Calculated properties

reaction Rh(acac)(CO)2* + H* → Rh(CO)2* + Hacac* on Rh(111) precovered with 10.2 H per nm², 1.57 nm² cell, Hacac: acetylacetone (enol), acac: acetylacetonate by harmonic transition-state theory on optB88-vdW//rev-vdW-DF2 (remark: the same calculation in rev-vdW-DF2 missed its lab check on clean surfaces' barriers; the barrier may be too low, as DFT didn't follow the whole path; DFT didn't follow the whole path; may be too fast, as any rise to the separated fragments isn't counted) -> base-10 logarithm of the per-site forward rate constant in s⁻¹ at 200 °C and unit coverages -6.6, base-10 logarithm of the per-site forward rate constant in s⁻¹ at 300 °C and unit coverages -3.1, base-10 logarithm of the per-site forward rate constant in s⁻¹ at 400 °C and unit coverages -0.8
CH3NH(ads) → CH2NH(ads) + H(ads) on the Ir(111) surface by harmonic transition-state theory on r²SCAN+rVV10//rev-vdW-DF2 (remark: the same calculation in rev-vdW-DF2 missed its lab check on barriers) -> log10 k_fwd (s⁻¹) at 200 °C 8.5, log10 k_fwd (s⁻¹) at 300 °C 9.3, log10 k_fwd (s⁻¹) at 400 °C 9.8, log10(k_rev/s⁻¹) at 300 °C, per site at unit coverages 5.3
Mo(HF)N* dissociation to MoN* + HF* on β-Mo2N(001) (Mo/N termination) by harmonic transition-state theory on r²SCAN+rVV10//rev-vdW-DF2 (remark: the same calculation in rev-vdW-DF2 missed its lab check on barriers) -> log10 k_fwd (s⁻¹) at 200 °C 8.9, log10 k_fwd (s⁻¹) at 300 °C 9.6, log10 k_fwd (s⁻¹) at 400 °C 10.1, log10(k_rev/s⁻¹) at 300 °C, per site at unit coverages 12.5
the reaction cyclo[CH2CHCHCHCHCHCHCH]* → cyclo[CHCHCHCHCHCHCHCH]* + H* on Cu(111) by harmonic transition-state theory on RPBE//rev-vdW-DF2 -> log10 k_fwd (s⁻¹) at 200 °C 7.7, log10 k_fwd (s⁻¹) at 300 °C 8.8, log10 k_fwd (s⁻¹) at 400 °C 9.6, log10(k_rev/s⁻¹) at 300 °C, per site at unit coverages 7.5
the reaction CH3C(CH2)(CH3)N* → CH3C(CH2)CH3* + N* on Si-terminated Mo3Si(110) by harmonic transition-state theory on rev-vdW-DF2 (remark: this method missed its lab check on barriers) -> log10 k_fwd (s⁻¹) at 200 °C 2.9, log10 k_fwd (s⁻¹) at 300 °C 4.9, log10 k_fwd (s⁻¹) at 400 °C 6.3, log10(k_rev/s⁻¹) at 300 °C, per site at unit coverages 11.2
BH3(ads) → BH2(ads) + H(ads) on the W(110) surface by harmonic transition-state theory on r²SCAN+rVV10//rev-vdW-DF2 (remark: the same calculation in rev-vdW-DF2 missed its lab check on barriers) -> log10 k_fwd (s⁻¹) at 200 °C 10.6, log10 k_fwd (s⁻¹) at 300 °C 11.2, log10 k_fwd (s⁻¹) at 400 °C 11.6, log10(k_rev/s⁻¹) at 300 °C, per site at unit coverages 6.6, log10 of the reaction probability per incident gas molecule at 300 °C 0.0
the reaction Ru(MeCp)2* + O* → Ru(cyclo[C(CH2)CHCHCHCH])(MeCp)* + OH* on Ru(0001) by harmonic transition-state theory on optB88-vdW//rev-vdW-DF2 (remark: the same calculation in rev-vdW-DF2 missed its lab check on barriers) -> base-10 logarithm of the per-site forward rate constant in s⁻¹ at 200 °C and unit coverages -2.1, base-10 logarithm of the per-site forward rate constant in s⁻¹ at 300 °C and unit coverages 0.5, base-10 logarithm of the per-site forward rate constant in s⁻¹ at 400 °C and unit coverages 2.4, log10(k_rev/s⁻¹) at 300 °C, per site at unit coverages -9.3
dissociation step OH(a) → H(a) + O(a) on Ni2Si(100) (δ phase, Ni termination, b < a < c) by harmonic transition-state theory on rev-vdW-DF2 (remark: this method missed its lab check on barriers) -> log10 k_fwd (s⁻¹) at 200 °C 2.2, log10 k_fwd (s⁻¹) at 300 °C 4.1, log10 k_fwd (s⁻¹) at 400 °C 5.5, log10(k_rev/s⁻¹) at 300 °C, per site at unit coverages 4.2
the reaction CH3CHC(O)CHCHCCH* + O* → CH2CHC(O)CHCHCCH* + OH* on Mo(110) by harmonic transition-state theory on r²SCAN+rVV10//rev-vdW-DF2 (remark: the same calculation in rev-vdW-DF2 missed its lab check on barriers) -> base-10 logarithm of the per-site forward rate constant in s⁻¹ at 200 °C and unit coverages -1.9, base-10 logarithm of the per-site forward rate constant in s⁻¹ at 300 °C and unit coverages 0.6, base-10 logarithm of the per-site forward rate constant in s⁻¹ at 400 °C and unit coverages 2.4, log10(k_rev/s⁻¹) at 300 °C, per site at unit coverages 5.0
elementary step SiBrCl* + * → SiCl* + Br* on C54-TiSi2(111) with Si termination by harmonic transition-state theory on optB88-vdW//rev-vdW-DF2 (remark: the same calculation in rev-vdW-DF2 missed its lab check on barriers; the saddle has no imaginary mode on a rigid slab; the saddle is mainly another motion than the bond's breaking) -> log10 k_fwd (s⁻¹) at 200 °C 7.4, log10 k_fwd (s⁻¹) at 300 °C 8.4, log10 k_fwd (s⁻¹) at 400 °C 9.0, log10(k_rev/s⁻¹) at 300 °C, per site at unit coverages 9.3
the reaction Al(CH3)3Cl* + Ta(CH3)3Cl* → Ta(CH3)4Cl* + Al(CH3)2Cl* on Al-terminated Al3Ta(110) by harmonic transition-state theory on rev-vdW-DF2 (remark: this method missed its lab check on barriers; only an estimate, as no saddle converged) -> base-10 logarithm of the per-site forward rate constant in s⁻¹ at 200 °C and unit coverages -4.5, base-10 logarithm of the per-site forward rate constant in s⁻¹ at 300 °C and unit coverages -1.8, base-10 logarithm of the per-site forward rate constant in s⁻¹ at 400 °C and unit coverages 0.2, log10(k_rev/s⁻¹) at 300 °C, per site at unit coverages 3.3
N atom transfer from adsorbed CH2N to the Si-terminated NbSi2(10-12) surface, leaving CH2* by harmonic transition-state theory on r²SCAN+rVV10//rev-vdW-DF2 (remark: the same calculation in rev-vdW-DF2 missed its lab check on barriers; the surface itself rearranges) -> log10 k_fwd (s⁻¹) at 200 °C 3.5, log10 k_fwd (s⁻¹) at 300 °C 5.2, log10 k_fwd (s⁻¹) at 400 °C 6.3, log10(k_rev/s⁻¹) at 300 °C, per site at unit coverages -0.6
CH3NH2(ads) → CH3NH(ads) + H(ads) on NiAl(110) with mixed Al/Ni termination by harmonic transition-state theory on rev-vdW-DF2 (remark: this method missed its lab check on barriers) -> log10 k_fwd (s⁻¹) at 200 °C 3.5, log10 k_fwd (s⁻¹) at 300 °C 5.2, log10 k_fwd (s⁻¹) at 400 °C 6.4, log10(k_rev/s⁻¹) at 300 °C, per site at unit coverages 6.4, log10 of the reaction probability per incident gas molecule at 300 °C -2.5
reaction TaH3Cp2* → TaH2Cp2* + H* on Si-terminated TaSi2(10-12) by harmonic transition-state theory on r²SCAN+rVV10//rev-vdW-DF2 (remark: the same calculation in rev-vdW-DF2 missed its lab check on barriers; it probably has a faster way to split) -> log10 k_fwd (s⁻¹) at 200 °C 10.0, log10 k_fwd (s⁻¹) at 300 °C 10.4, log10 k_fwd (s⁻¹) at 400 °C 10.7, log10(k_rev/s⁻¹) at 300 °C, per site at unit coverages 1.4, log10 of the reaction probability per incident gas molecule at 300 °C 0.0
the reaction MoOI3* → MoOI2* + I* on Si-terminated hexagonal MoSi2(10-11) by harmonic transition-state theory on optB88-vdW//rev-vdW-DF2 (remark: the same calculation in rev-vdW-DF2 missed its lab check on barriers; the surface itself rearranges) -> log10 k_fwd (s⁻¹) at 200 °C 12.3, log10 k_fwd (s⁻¹) at 300 °C 12.3, log10 k_fwd (s⁻¹) at 400 °C 12.3, log10(k_rev/s⁻¹) at 300 °C, per site at unit coverages 4.8
reaction Sc(CH3NC(CH3)NCH2)Cp2* → ScCp2* + CH3NC(CH3)NCH2* on Al/Sc-terminated Al3Sc(111) by harmonic transition-state theory on optB88-vdW//rev-vdW-DF2 (remark: the same calculation in rev-vdW-DF2 missed its lab check on barriers; the barrier may be far too high, as the path may not begin at the reactant's lowest pose) -> log10 k_fwd (s⁻¹) at 200 °C 5.8, log10 k_fwd (s⁻¹) at 300 °C 6.7, log10 k_fwd (s⁻¹) at 400 °C 7.4, log10(k_rev/s⁻¹) at 300 °C, per site at unit coverages 3.8